Computed values

According to LAK on r²SCAN geometries, an H atom (of a hydroxyl; nearest O at 0.982 and 1.93 Å; its O has Ga at 1.86 Å (which has 5 O), In at 2.14 Å (5 O)) at interstitial H (charge -1; as a hydroxyl; nearest metals Ga at 2.3 Å, In at 2.8 Å, In at 2.9 Å, In at 3.2 Å and In at 3.3 Å) in InGaZnO4 with an amorphous structure (remark: such values missed their lab check, which had only other elements; a learned potential made the glass; it may ionize in a larger cell; metals trap two of the electrons, and in HSE06 such forms are almost never as stable as charge +1) has a quadrupole coupling C_Q of ²H of 0.243 MHz and a field-gradient asymmetry η of 0.08.
According to r2SCAN, an H atom (of a hydroxyl; nearest O at 0.973 and 2.06 Å; its O has Zn at 2.02 Å (which has 5 O), Zn at 2.03 Å (4 O), In at 2.45 Å (6 O)) at interstitial H (charge +1; as a hydroxyl; nearest metals Zn at 2.4 Å, In at 2.5 Å, Zn at 2.5 Å, In at 2.6 Å and In at 2.6 Å) in amorphous oxide with a metal composition of In:Ga:Zn = 4:2:3 (remark: such values missed their lab check, which had only other elements; a learned potential made the glass) has a quadrupole coupling C_Q of ²H of 0.273 MHz and a field-gradient asymmetry η of 0.04.
According to r2SCAN, an H atom (neighbours Zn at 1.71 Å (which has 4 O), In at 1.88 Å (4 O); nearest O at 2.55 and 2.59 Å) at interstitial H (charge -1; as H on metal; nearest metals Zn at 1.7 Å, In at 1.9 Å, In at 2.8 Å, Zn at 3.0 Å and Zn at 3.2 Å) in amorphous oxide with a metal composition of In:Ga:Zn = 3:1:2 (remark: such values missed their lab check, which had only other elements; a learned potential made the glass; usually not the lowest form at this charge; includes a lasting rearrangement of the glass) has a quadrupole coupling C_Q of ²H of 0.051 MHz and a field-gradient asymmetry η of 0.57.
According to LAK on r²SCAN geometries, an H atom (neighbours In at 1.80 Å (which has 4 O), In at 2.36 Å (5 O); nearest O at 2.52 and 2.80 Å) at an O vacancy holding one H (charge +1; as H on metal; the missing O was bonded to 2 In, 1 Ga and 1 Zn; nearest metals In at 2.1 Å, Ga at 2.1 Å, In at 2.2 Å, Zn at 2.4 Å and Zn at 3.4 Å) in amorphous oxide with a metal composition of In:Ga:Zn = 4:1:1 (remark: such values missed their lab check, which had only other elements; a learned potential made the glass) has a quadrupole coupling C_Q of ²H of 0.052 MHz and a field-gradient asymmetry η of 0.10.
According to HSE06 on r²SCAN geometries, an H atom (neighbours Zn at 1.78 Å (which has 3 O), In at 1.90 Å (4 O); nearest O at 2.74 and 2.75 Å) at an O vacancy holding one H (charge +1; as H on metal; the missing O was bonded to 1 In and 3 Zn; nearest metals In at 1.9 Å, Zn at 2.0 Å, Zn at 2.0 Å, Zn at 2.3 Å and Zn at 3.4 Å) in amorphous In-Zn oxide (In:Zn = 1:3) (remark: such values missed their lab check, which had only other elements; a learned potential made the glass; includes a lasting rearrangement of the glass) has a quadrupole coupling C_Q of ²H of 0.060 MHz and a field-gradient asymmetry η of 0.20.
According to LAK on r²SCAN geometries, an H atom (neighbours Ga at 1.57 Å (which has 4 O); nearest O at 2.74 and 2.82 Å) at an O vacancy holding one H (charge -1; as H on metal; the missing O was bonded to 1 In and 2 Ga; nearest metals Ga at 1.9 Å, In at 2.0 Å, Ga at 2.4 Å, Ga at 3.4 Å and Ga at 3.6 Å) in amorphous InGaO_x (In/Ga = 1/5) (remark: such values missed their lab check, which had only other elements; a learned potential made the glass; metals trap two of the electrons, and in HSE06 such forms are almost never as stable as charge +1) has a quadrupole coupling C_Q of ²H of 0.075 MHz and a field-gradient asymmetry η of 0.06.
At the LAK on r²SCAN geometries level, an H atom (of a hydroxyl; nearest O at 0.988 and 1.76 Å; its O has Ga at 1.93 Å (which has 5 O), Zn at 2.05 Å (5 O)) at interstitial H (charge -1; as a hydroxyl; nearest metals Ga at 2.4 Å, Ga at 2.5 Å, Zn at 2.5 Å, Ga at 2.7 Å and Ga at 2.9 Å) in amorphous GaZnO_x (Ga/Zn = 1/1) (remark: such values missed their lab check, which had only other elements; a learned potential made the glass; metals trap two of the electrons, and in HSE06 such forms are almost never as stable as charge +1; includes a lasting rearrangement of the glass) shows a quadrupole coupling C_Q of ²H of 0.220 MHz and a field-gradient asymmetry η of 0.05.
According to LAK on r²SCAN geometries, an H atom (of a hydroxyl; nearest O at 0.971 and 2.73 Å; its O has Zn at 1.99 Å (which has 4 O), Zn at 2.08 Å (4 O), In at 2.35 Å (6 O)) at interstitial H (charge -1; as a hydroxyl; nearest metals Zn at 2.4 Å, Zn at 2.5 Å, In at 2.7 Å, Zn at 2.9 Å and Zn at 3.3 Å) in amorphous oxide with a metal composition of In:Ga:Zn = 5:1:6 (remark: such values missed their lab check, which had only other elements; a learned potential made the glass; it may ionize in a larger cell; metals trap two of the electrons, and in HSE06 such forms are almost never as stable as charge +1) has a quadrupole coupling C_Q of ²H of 0.289 MHz and a field-gradient asymmetry η of 0.01.
According to HSE06 on r²SCAN geometries, an H atom (neighbours Zn at 1.73 Å (which has 4 O), Zn at 1.75 Å (5 O), Zn at 1.77 Å (4 O); nearest O at 2.39 and 2.41 Å) at interstitial H (charge -1; as H on metal; nearest metals Zn at 1.7 Å, Zn at 1.7 Å, Zn at 1.8 Å, Zn at 2.8 Å and In at 3.2 Å) in amorphous InZnO_x (In/Zn = 1/2) (remark: such values missed their lab check, which had only other elements; a learned potential made the glass; it may ionize in a larger cell; usually not the lowest form at this charge) has a quadrupole coupling C_Q of ²H of -0.033 MHz and a field-gradient asymmetry η of 0.67.
According to HSE06 on r²SCAN geometries, an H atom (neighbours Ga at 1.53 Å (which has 3 O), In at 2.27 Å (5 O); nearest O at 2.14 and 2.58 Å) at interstitial H (charge -1; as H on metal; nearest metals Ga at 1.5 Å, In at 2.3 Å, In at 2.5 Å, In at 3.3 Å and Ga at 3.4 Å) in amorphous InGaO_x (In/Ga = 3/1) (remark: such values missed their lab check, which had only other elements; a learned potential made the glass; usually not the lowest form at this charge; includes a lasting rearrangement of the glass) has a quadrupole coupling C_Q of ²H of 0.085 MHz and a field-gradient asymmetry η of 0.27.
At the r2SCAN level, an H atom (of a hydroxyl; nearest O at 0.976 and 1.97 Å; its O has Zn at 2.05 Å (which has 5 O), Zn at 2.11 Å (5 O), In at 2.23 Å (5 O)) at interstitial H (charge -1; as a hydroxyl; nearest metals Zn at 2.5 Å, Zn at 2.6 Å, Ga at 2.7 Å, In at 2.8 Å and Ga at 3.0 Å) in amorphous oxide with a metal composition of In:Ga:Zn = 2:1:1 (remark: such values missed their lab check, which had only other elements; a learned potential made the glass; the structure isn't a minimum in HSE06; metals trap two of the electrons, and in HSE06 such forms are almost never as stable as charge +1; includes a lasting rearrangement of the glass) shows a quadrupole coupling C_Q of ²H of 0.261 MHz and a field-gradient asymmetry η of 0.01.
At the r2SCAN level, an H atom (neighbours Ga at 1.81 Å (which has 5 O), In at 1.83 Å (4 O); nearest O at 2.46 and 2.52 Å) at interstitial H (charge -1; as H on metal; nearest metals Ga at 1.8 Å, In at 1.8 Å, In at 2.9 Å, Ga at 3.0 Å and Ga at 3.3 Å) in amorphous InGaO_x (In/Ga = 2/1) (remark: such values missed their lab check, which had only other elements; a learned potential made the glass; usually not the lowest form at this charge) shows a quadrupole coupling C_Q of ²H of 0.068 MHz and a field-gradient asymmetry η of 0.16.
At the r2SCAN level, an H atom (of a hydroxyl; nearest O at 0.994 and 1.71 Å; its O has Ga at 1.84 Å (which has 4 O), Zn at 2.15 Å (4 O), In at 2.64 Å (5 O)) at interstitial H (charge -1; as a hydroxyl; nearest metals Ga at 2.3 Å, Zn at 2.6 Å, Ga at 2.7 Å, Zn at 2.9 Å and Zn at 3.3 Å) in amorphous In-Ga-Zn oxide (In:Ga:Zn = 1:3:2) (remark: such values missed their lab check, which had only other elements; a learned potential made the glass; metals trap two of the electrons, and in HSE06 such forms are almost never as stable as charge +1) shows a quadrupole coupling C_Q of ²H of 0.211 MHz and a field-gradient asymmetry η of 0.14.
At the HSE06 on r²SCAN geometries level, an H atom (of a hydroxyl; nearest O at 0.975 and 2.02 Å; its O has Ga at 1.88 Å (which has 4 O), Ga at 2.00 Å (5 O)) at interstitial H (charge -1; as a hydroxyl; nearest metals Ga at 2.4 Å, Ga at 2.6 Å, Ga at 2.6 Å, Ga at 2.8 Å and Zn at 2.8 Å) in amorphous GaZnO_x (Ga/Zn = 5/1) (remark: such values missed their lab check, which had only other elements; a learned potential made the glass; it may ionize in a larger cell; metals trap two of the electrons, and in HSE06 such forms are almost never as stable as charge +1; includes a lasting rearrangement of the glass) shows a quadrupole coupling C_Q of ²H of 0.263 MHz and a field-gradient asymmetry η of 0.08.
At the HSE06 on r²SCAN geometries level, an H atom (neighbours Ga at 1.55 Å (which has 3 O), Ga at 1.93 Å (4 O); nearest O at 2.42 and 2.47 Å) at an O vacancy holding one H (charge -1; as H on metal; the missing O was bonded to 3 Ga; nearest metals Ga at 1.3 Å, Ga at 1.6 Å, Ga at 2.6 Å, Ga at 3.5 Å and Ga at 3.5 Å) in Ga2O3 with an amorphous structure (remark: such values missed their lab check, which had only other elements; a learned potential made the glass; metals trap two of the electrons, and in HSE06 such forms are almost never as stable as charge +1) shows a quadrupole coupling C_Q of ²H of 0.103 MHz and a field-gradient asymmetry η of 0.03.
At the HSE06 on r²SCAN geometries level, an H atom (neighbours In at 1.87 Å (which has 4 O), In at 2.03 Å (5 O); nearest O at 2.63 and 2.63 Å) at interstitial H (charge -1; as H on metal; nearest metals In at 1.9 Å, In at 2.0 Å, In at 2.7 Å, In at 2.9 Å and In at 3.4 Å) in amorphous InZnO_x (In/Zn = 5/1) (remark: such values missed their lab check, which had only other elements; a learned potential made the glass; usually not the lowest form at this charge; includes a lasting rearrangement of the glass) shows a quadrupole coupling C_Q of ²H of 0.050 MHz and a field-gradient asymmetry η of 0.37.